ZnTi₆As₂ (P6̄2m) / PBEsol / second-order elastic constant C33 197.1 GPa / second-order elastic constant C44 92.90 GPa / Poisson's ratio from the Hill-averaged bulk and shear moduli 0.266 / speed of sound (longitudinal, polycrystalline) 6.470 km/s / polycrystalline transverse sound velocity 3.651 km/s / θ_D from elastic constants 483.5 K
AlTa₄B₁₀ (P6/mmm) / PBEsol / second-order elastic constant C33 414.0 GPa / second-order elastic constant C44 120.8 GPa / Poisson's ratio from the Hill-averaged bulk and shear moduli 0.242
Al₁₀CuPtW₄ (I4/mmm) / HSE03 / second-order elastic constant C33 321.8 GPa / second-order elastic constant C44 103.8 GPa / Poisson's ratio from the Hill-averaged bulk and shear moduli 0.251
AlGaSc₂O₆ (R3̄) / r²SCAN / second-order elastic constant C33 227.5 GPa / second-order elastic constant C44 79.39 GPa / highest zone-center phonon frequency of the computed cell 715.6 cm-1 / Poisson's ratio from the Hill-averaged bulk and shear moduli 0.268 / speed of sound (longitudinal, polycrystalline) 8.028 km/s / polycrystalline transverse sound velocity 4.519 km/s
NiPt₄La (P6/mmm) / r²SCAN / second-order elastic constant C33 324.6 GPa / second-order elastic constant C44 75.81 GPa / Poisson's ratio from the Hill-averaged bulk and shear moduli 0.321 / speed of sound (longitudinal, polycrystalline) 4.372 km/s / polycrystalline transverse sound velocity 2.244 km/s / θ_D from elastic constants 287.0 K
Al₃Co₂Ti₃ (P6̄2m) / PBEsol / second-order elastic constant C33 219.7 GPa / second-order elastic constant C44 85.18 GPa / Poisson's ratio from the Hill-averaged bulk and shear moduli 0.271 / speed of sound (longitudinal, polycrystalline) 7.142 km/s / polycrystalline transverse sound velocity 4.002 km/s / θ_D from elastic constants 546.5 K
Rh₂LaP₂ (I4/mmm) / PBEsol / second-order elastic constant C33 283.6 GPa / second-order elastic constant C44 86.65 GPa / Poisson's ratio from the Hill-averaged bulk and shear moduli 0.299 / speed of sound (longitudinal, polycrystalline) 5.828 km/s / polycrystalline transverse sound velocity 3.120 km/s / θ_D from elastic constants 407.3 K
Zr3RhCo2Ga3 (P-62m) / PBEsol / second-order elastic constant C33 178.6 GPa / second-order elastic constant C44 85.58 GPa / Poisson's ratio from the Hill-averaged bulk and shear moduli 0.334 / speed of sound (longitudinal, polycrystalline) 5.427 km/s / polycrystalline transverse sound velocity 2.711 km/s / θ_D from elastic constants 362.7 K
PdLaGe₂Si (I4mm) / PBEsol / second-order elastic constant C33 151.6 GPa / second-order elastic constant C44 57.57 GPa / Poisson's ratio from the Hill-averaged bulk and shear moduli 0.306 / speed of sound (longitudinal, polycrystalline) 4.819 km/s / polycrystalline transverse sound velocity 2.548 km/s / θ_D from elastic constants 317.3 K
Ti₂ZrScP₂ (I4mm) / PBEsol / second-order elastic constant C33 298.4 GPa / second-order elastic constant C44 96.44 GPa / Poisson's ratio from the Hill-averaged bulk and shear moduli 0.248 / speed of sound (longitudinal, polycrystalline) 7.126 km/s / polycrystalline transverse sound velocity 4.127 km/s / θ_D from elastic constants 541.2 K
Y2O2BrI (P4mm) / rVV10 / second-order elastic constant C33 32.21 GPa / second-order elastic constant C44 13.27 GPa / Poisson's ratio from the Hill-averaged bulk and shear moduli 0.237
Cu₂Pd₃Mg (P3̄m1) / PBEsol / second-order elastic constant C33 274.1 GPa / second-order elastic constant C44 48.26 GPa / Poisson's ratio from the Hill-averaged bulk and shear moduli 0.341 / speed of sound (longitudinal, polycrystalline) 4.891 km/s / polycrystalline transverse sound velocity 2.405 km/s / θ_D from elastic constants 336.7 K
Sc₄SiTe₃ (I4/mmm) / PBEsol / second-order elastic constant C33 142.0 GPa / second-order elastic constant C44 26.19 GPa / Poisson's ratio from the Hill-averaged bulk and shear moduli 0.263 / speed of sound (longitudinal, polycrystalline) 4.891 km/s / polycrystalline transverse sound velocity 2.776 km/s / θ_D from elastic constants 321.4 K
AgIr₂Mg₃ (P4/mmm) / PBEsol / second-order elastic constant C33 164.4 GPa / second-order elastic constant C44 74.03 GPa / Poisson's ratio from the Hill-averaged bulk and shear moduli 0.299 / speed of sound (longitudinal, polycrystalline) 4.351 km/s / polycrystalline transverse sound velocity 2.329 km/s / θ_D from elastic constants 310.5 K
SnNbHf (I4/mmm) / PBEsol / second-order elastic constant C33 256.9 GPa / second-order elastic constant C44 34.24 GPa / Poisson's ratio from the Hill-averaged bulk and shear moduli 0.374
TiNi2Si6 (P-3m1) / PBEsol / second-order elastic constant C33 277.9 GPa / second-order elastic constant C44 87.11 GPa / Poisson's ratio from the Hill-averaged bulk and shear moduli 0.292 / speed of sound (longitudinal, polycrystalline) 7.398 km/s / polycrystalline transverse sound velocity 4.008 km/s / θ_D from elastic constants 552.8 K
ZnAg₅Sb (P4/mmm) / PBEsol / second-order elastic constant C33 112.4 GPa / second-order elastic constant C44 37.62 GPa / Poisson's ratio from the Hill-averaged bulk and shear moduli 0.386
Hf2WAl3 (R-3m) / HSE06 / second-order elastic constant C33 291.2 GPa / second-order elastic constant C44 121.6 GPa / Poisson's ratio from the Hill-averaged bulk and shear moduli 0.222 / speed of sound (longitudinal, polycrystalline) 5.469 km/s / polycrystalline transverse sound velocity 3.270 km/s / θ_D from elastic constants 415.1 K
GaGe₂Bi (I4̄2d) / PBEsol / second-order elastic constant C33 78.44 GPa / second-order elastic constant C44 33.29 GPa / Poisson's ratio from the Hill-averaged bulk and shear moduli 0.279 / speed of sound (longitudinal, polycrystalline) 3.669 km/s / polycrystalline transverse sound velocity 2.031 km/s / θ_D from elastic constants 223.7 K
Au₄HfSc (P4/mmm) / PBEsol / second-order elastic constant C33 304.7 GPa / second-order elastic constant C44 73.34 GPa / Poisson's ratio from the Hill-averaged bulk and shear moduli 0.327
Sn₄S₅ (I4/m) / PBEsol / second-order elastic constant C33 116.5 GPa / second-order elastic constant C44 13.99 GPa / Poisson's ratio from the Hill-averaged bulk and shear moduli 0.322 / speed of sound (longitudinal, polycrystalline) 4.078 km/s / polycrystalline transverse sound velocity 2.090 km/s / θ_D from elastic constants 242.3 K
ZnK₂Cs₂Sb₂ (R3̄m) / LDA / second-order elastic constant C33 38.07 GPa / second-order elastic constant C44 4.61 GPa / Poisson's ratio from the Hill-averaged bulk and shear moduli 0.299 / speed of sound (longitudinal, polycrystalline) 2.636 km/s / polycrystalline transverse sound velocity 1.412 km/s / θ_D from elastic constants 134.6 K
SnAl₃Ga₂Ba₅ (P6̄m2) / HSE06 / second-order elastic constant C33 66.43 GPa / second-order elastic constant C44 22.25 GPa / Poisson's ratio from the Hill-averaged bulk and shear moduli 0.204
AgPtY₂ (P4/mmm) / PBEsol / second-order elastic constant C33 118.5 GPa / second-order elastic constant C44 36.82 GPa / Poisson's ratio from the Hill-averaged bulk and shear moduli 0.351 / speed of sound (longitudinal, polycrystalline) 3.852 km/s / polycrystalline transverse sound velocity 1.846 km/s / θ_D from elastic constants 221.5 K
PbMgP₂ (I4̄2d) / r²SCAN / second-order elastic constant C33 77.12 GPa / second-order elastic constant C44 35.66 GPa / Poisson's ratio from the Hill-averaged bulk and shear moduli 0.300 / speed of sound (longitudinal, polycrystalline) 4.381 km/s / polycrystalline transverse sound velocity 2.341 km/s / θ_D from elastic constants 261.4 K
V7Si (I4/mmm) / PBEsol / second-order elastic constant C33 278.9 GPa / second-order elastic constant C44 48.22 GPa / Poisson's ratio from the Hill-averaged bulk and shear moduli 0.372 / speed of sound (longitudinal, polycrystalline) 6.633 km/s / polycrystalline transverse sound velocity 2.994 km/s / θ_D from elastic constants 429.4 K
NbMoCr2C2 (P4mm) / PBEsol / second-order elastic constant C33 514.3 GPa / second-order elastic constant C44 133.9 GPa / Poisson's ratio from the Hill-averaged bulk and shear moduli 0.265 / speed of sound (longitudinal, polycrystalline) 7.949 km/s / polycrystalline transverse sound velocity 4.494 km/s / θ_D from elastic constants 668.9 K
GaCrNbC (P6₃mc) / PBEsol / second-order elastic constant C33 291.4 GPa / second-order elastic constant C44 140.7 GPa / Poisson's ratio from the Hill-averaged bulk and shear moduli 0.264 / speed of sound (longitudinal, polycrystalline) 6.643 km/s / polycrystalline transverse sound velocity 3.764 km/s / θ_D from elastic constants 536.6 K
SnAg₂CaS₄ (I4̄2m) / PBEsol / second-order elastic constant C33 48.72 GPa / second-order elastic constant C44 14.04 GPa / Poisson's ratio from the Hill-averaged bulk and shear moduli 0.420
Al₃Sc₉O₂ (P3̄m1) / r²SCAN / second-order elastic constant C33 178.6 GPa / second-order elastic constant C44 47.55 GPa / Poisson's ratio from the Hill-averaged bulk and shear moduli 0.252
Cs3Ag3P2 (R-3m) / r²SCAN / second-order elastic constant C33 43.13 GPa / second-order elastic constant C44 9.19 GPa / Poisson's ratio from the Hill-averaged bulk and shear moduli 0.342 / speed of sound (longitudinal, polycrystalline) 2.572 km/s / polycrystalline transverse sound velocity 1.262 km/s / θ_D from elastic constants 133.0 K
ordered Sn₀.₂Ge₀.₈ (I4₁/a) / PBEsol / second-order elastic constant C33 99.54 GPa / second-order elastic constant C44 49.26 GPa / Poisson's ratio from the Hill-averaged bulk and shear moduli 0.231 / hardness (Vickers, empirical estimate) 5.991 GPa / speed of sound (longitudinal, polycrystalline) 4.569 km/s / polycrystalline transverse sound velocity 2.703 km/s